Calculated properties

LDA predicts that Sn2SSe (space group Amm2) has a cell volume per atom of 23.9 Å³/atom.